Calculated properties

Task: estimate the r2SCAN with semicore states result for an O atom (bonded to 2 In and 1 Ga at 1.80 to 2.10 Å) in amorphous InGaZnO4 (a-InGaZnO4) (defect-free, quenched sample 5) (remark: such values missed their lab check; a learned potential made the glass).
Answer: ¹⁷O quadrupole coupling constant (C_Q) 5.18 MHz